Calculated properties

* a-Si3N4 slab terminated by NH2 (4.3 nm⁻²) and NH (4.3 nm⁻²), reaction Mo(CO)6 → MoC6O6(NH2)* (in which the surface's Si-N bond parts, with what it took from the surface in brackets) at a full inhibitor layer of butyltrihydroxysilane (bound by Si(nBu)(OH)3 + NH2* → SiC4H11O3* + NH3; 3.4 per nm²), less one molecule per cell,, 1.16 nm² surface unit cell, gas-phase pressure of 10 Pa: transition-state theory on rev-vdW-DF2//r2SCAN+rVV10 (remark: not checked against measurements; its edge-sharing tetrahedra may be unusually reactive; one patch of a glass that a learned potential made; the reference layer relaxed to a lower form; the slab has a lower form; with estimated vibrations) log10 of the surface reaction rate constant relative to the adsorbed state, k in s⁻¹, T = 250 °C -8.3
* gas-phase dissociation C6F5⁺ → C6F4⁺ (SMILES Fc1c#cc(F)c(F)c1F) + F, parent molecule: pentafluorophenyl radical: ωB97M-V//ωB97X-D3(BJ) (remark: not checked against measurements; a ground state's spin is unsure; spin-contaminated) 0 K dissociation energy 4.05 eV
* SiCl adlayer on the Si-terminated PtSi(011) surface (axes b < a < c), 1.58 nm² surface supercell: rev-vdW-DF2 Φ at 0.6 adsorbates per nm² 5.09 eV, average net Bader charge on each adsorbate at 0.6 nm^-2 0.44 e, Φ at 2.5 adsorbates per nm² 5.37 eV, average net Bader charge on each adsorbate at 2.5 nm^-2 0.26 e, Φ at 3.8 adsorbates per nm² 5.41 eV, average net Bader charge on each adsorbate at 3.8 nm^-2 0.24 e
* splitting of chemisorbed AlCl3I into adsorbed AlCl2I and a chlorine adatom on Al-terminated θ-CuAl2(001): rev-vdW-DF2 aluminum-chlorine distance in the activated complex (bond being broken) 3.90 angstrom, ν‡ (magnitude of the imaginary frequency, fixed slab) 44 cm^-1, net Bader charge of the adsorbate at the transition state -1.86 e, zero-point vibrational energy correction to the forward reaction barrier 0.00 eV